thermal ALD of RuSi on Ru/Si-terminated CsCl-type RuSi(110) from RuCp2, then SiCl4, then H2, doses: 10 Pa for 2 s then 100 Pa for 10 s then 100 Pa for 10 s, with 5 s purges / a mean-field microkinetic model on optB88-vdW//rev-vdW-DF2 (worse than guessing on published processes) (remark: this model missed its lab check; growth from the precursor alone may be false; the model has no sink for the precursor's carbon, so any that stays limits growth; no sign that the precursor is stable) / maximum ALD window temperature in a 50–400 °C scan 400 °C
thermal ALD of Ru on Ru(0001) from Ru(CH2CHCH2)2(cod), then O2, then H2, doses: 10 Pa for 2 s then 100 Pa for 10 s then 100 Pa for 10 s, with 5 s purges, cod: 1,5-cyclooctadiene / a mean-field microkinetic model on r2SCAN+rVV10//rev-vdW-DF2 (worse than guessing on published processes) (remark: this model missed its lab check; the model has no sink for the precursor's carbon, so any that stays limits growth; no sign that the precursor is stable) / maximum ALD window temperature in a 50–400 °C scan 400 °C
thermal ALD of Rh on Rh(111) from Rh(CH2CHCH2)3, then O3, then H2, doses: 10 Pa for 2 s then 100 Pa for 10 s then 100 Pa for 10 s, with 5 s purges / a mean-field microkinetic model on r2SCAN+rVV10//rev-vdW-DF2 (worse than guessing on published processes) (remark: this model missed its lab check; depends on steps whose barriers are unknown; the model has no sink for the precursor's carbon, so any that stays limits growth; no sign that the precursor is stable; the slab's lower magnetic state isn't used) / maximum ALD window temperature in a 50–400 °C scan 400 °C
Ir(CH2CHCHCH2)Cp/N2H4 thermal ALD process for Ir on Ir(211), doses: 10 Pa for 2 s then 100 Pa for 10 s, with 5 s purges / a mean-field microkinetic model on RPBE//rev-vdW-DF2 (worse than guessing on published processes) (remark: this model missed its lab check; every site acts as a step edge in the model; the precursor already loosens a ligand as it lands; the model has no sink for the precursor's carbon, so any that stays limits growth; no sign that the precursor is stable) / maximum ALD window temperature in a 50–400 °C scan 400 °C
IrAl thermal ALD on Al/Ir-terminated IrAl(110) using sequential Ir(CH2CHCH2)3, Al(N(CH3)2)3 and H2 pulses, doses: 10 Pa for 2 s then 100 Pa for 10 s then 100 Pa for 10 s, with 5 s purges / a mean-field microkinetic model on r2SCAN+rVV10//rev-vdW-DF2 (worse than guessing on published processes) (remark: this model missed its lab check; the model has no sink for the precursor's carbon, so any that stays limits growth; no sign that the precursor is stable) / maximum ALD window temperature in a 50–400 °C scan 325 °C
Rh(CH2CHCH2)(CO)2/Al(CH3)2Cl/H2 thermal ALD of RhAl (dosed in that order) on Al/Rh-terminated RhAl(110), doses: 10 Pa for 2 s then 100 Pa for 10 s then 100 Pa for 10 s, with 5 s purges / a mean-field microkinetic model on rev-vdW-DF2 (worse than guessing on published processes) (remark: this model missed its lab check; the model has no sink for the precursor's carbon, so any that stays limits growth; no sign that the precursor is stable; the precursor may go on decomposing, so the real window may end far lower; the film may be impure; the window has gaps) / maximum ALD window temperature in a 50–400 °C scan 400 °C
PtSi thermal ALD (PtCl2(CO)2 → Si2H6 pulse sequence) on PtSi(011) (Si-terminated, b < a < c), doses: 10 Pa for 2 s then 100 Pa for 10 s, with 5 s purges / a mean-field microkinetic model on r2SCAN+rVV10//rev-vdW-DF2 (worse than guessing on published processes) (remark: this model missed its lab check; growth from the precursor alone may be false; the model has no sink for the precursor's carbon, so any that stays limits growth; no sign that the precursor is stable; some by-products' volatility is assumed; saturation is unsure, as dense layers rebuild the surface; a dose's limit may be the assumed depth at some temperatures) / maximum ALD window temperature in a 50–400 °C scan 400 °C
CpMo(CO)2(allyl)/O2 thermal ALD process for Mo on Mo(321), doses: 10 Pa for 2 s then 100 Pa for 10 s, with 5 s purges / a mean-field microkinetic model on optB88-vdW//rev-vdW-DF2 (worse than guessing on published processes) (remark: this model missed its lab check; every site acts as a step edge in the model; the precursor already loosens a ligand as it lands; the model has no sink for the precursor's carbon, so any that stays limits growth; no sign that the precursor is stable; saturation is unsure, as dense layers rebuild the surface) / maximum ALD window temperature in a 50–400 °C scan 400 °C
thermal ALD of Ni2Si on Ni-terminated δ-Ni2Si(100) (axes b < a < c) from Ni(CH2CHCH2)2, then Si2Cl6, then H2, doses: 10 Pa for 2 s then 100 Pa for 10 s then 100 Pa for 10 s, with 5 s purges / a mean-field microkinetic model on optB88-vdW//rev-vdW-DF2 (worse than guessing on published processes) (remark: this model missed its lab check; growth from the precursor alone may be false; the precursor already loosens a ligand as it lands; the model has no sink for the precursor's carbon, so any that stays limits growth; no sign that the precursor is stable; near this end, growth that counts as self-limited may still rise with the dose) / maximum ALD window temperature in a 50–400 °C scan 200 °C
thermal atomic layer deposition of MoSi2 from MoF6 followed by Si3H8 on the Si-terminated (112) surface of tetragonal MoSi2, doses: 10 Pa for 2 s then 100 Pa for 10 s, with 5 s purges / a mean-field microkinetic model on rev-vdW-DF2 (worse than guessing on published processes) (remark: this model missed its lab check; some by-products' volatility is assumed; saturation is unsure, as dense layers rebuild the surface; rests on which adsorbates are assumed to crowd each other; the precursor may go on decomposing, so the real window may end far lower; a dose's limit may be the assumed depth at some temperatures) / maximum ALD window temperature in a 50–400 °C scan 400 °C
thermal ALD of RhSi on Si-terminated MnP-type RhSi(011) (axes b < a < c) from Rh(acac)3, then SiH2Cl2, doses: 10 Pa for 2 s then 100 Pa for 10 s, with 5 s purges, acac: acetylacetonate / a mean-field microkinetic model on optB88-vdW//rev-vdW-DF2 (worse than guessing on published processes) (remark: this model missed its lab check; growth from the precursor alone may be false; the model has no sink for the precursor's carbon, so any that stays limits growth; no sign that the precursor is stable; some by-products' volatility is assumed) / maximum ALD window temperature in a 50–400 °C scan 400 °C
CoSi2 thermal ALD (Co(Me-amd)2/purge/SiH4/purge) on the Si-terminated (111) surface of CoSi2, doses: 10 Pa for 2 s then 100 Pa for 10 s, with 5 s purges, Me-amd: N,N'-dimethylacetamidinate / a mean-field microkinetic model on optB88-vdW//rev-vdW-DF2 (worse than guessing on published processes) (remark: this model missed its lab check; growth from the precursor alone may be false; the precursor already loosens a ligand as it lands; the model has no sink for the precursor's carbon, so any that stays limits growth; no sign that the precursor is stable; a dose's limit may be the assumed depth at some temperatures) / maximum ALD window temperature in a 50–400 °C scan 325 °C
thermal ALD of Co on Co(0001) using Co(CO)3(NO) and CH3OH, doses: 10 Pa for 2 s then 100 Pa for 10 s, with 5 s purges / a mean-field microkinetic model on RPBE//rev-vdW-DF2 (worse than guessing on published processes) (remark: this model missed its lab check; the model has no sink for the precursor's carbon, so any that stays limits growth; no sign that the precursor is stable) / maximum ALD window temperature in a 50–400 °C scan 350 °C